First-principles data

According to RPBE on r²SCAN geometries, Ru-site Be in amorphous Ru₈₀P₂₀ (average over sites) (remark: not checked against measurements; a learned potential made the glass; some hops end in hardly any well; sites were chosen for an easy hop of the host's atom) has an Em into a neighbouring V_Ru of 0.43 eV.
At the RPBE on r²SCAN geometries level, Ru-site Li in amorphous Ru₅₀Zr₅₀ (average over sites) (remark: not checked against measurements; a learned potential made the glass; some hops end in hardly any well; sites were chosen for an easy hop of the host's atom) shows an Em into a neighbouring V_Ru of 0.53 eV.
According to RPBE on r²SCAN geometries, Ru-site Zn in amorphous Ru₄₆W₂₈N₂₆ (average over sites) (remark: not checked against measurements; a learned potential made the glass; only 1 site gave a value; sites were chosen for an easy hop of the host's atom) has an Em into a neighbouring V_Ru of 0.16 eV and a vacancy-hop activation energy relative to Ru self-diffusion (migration barrier difference minus binding energy) of -0.58 eV.
According to r2SCAN, Ru-site Nb in amorphous Ru₄₆W₂₈N₂₆ (average over sites) (remark: not checked against measurements; a learned potential made the glass; only 2 sites gave a value; sites were chosen for an easy hop of the host's atom) has an Em into a neighbouring V_Ru of 0.60 eV.
According to r2SCAN, Mg on Ru's site in amorphous Ru80P20 (mean over sites) (remark: not checked against measurements; a learned potential made the glass; other atoms move most in some hops; some hops end in hardly any well; only 2 sites gave a value; sites were chosen for an easy hop of the host's atom) has an Em into a neighbouring V_Ru of 0.39 eV.